polar dissociation of an isolated GeCl(NH₂) molecule to GeCl⁺ and NH₂⁻ by electron impact | CCSD(T)//ωB97X-D3(BJ) (remark: not checked against measurements) | thermochemical threshold at 0 K: 10.43 eV
gas-phase dissociative ionization e⁻ + Ta(SiMe3)Cl4 → TaCl4 + SiMe3⁺ + 2 e⁻ | ωB97M-V//ωB97X-D3(BJ) (remark: not checked against measurements) | thermochemical threshold at 0 K: 8.14 eV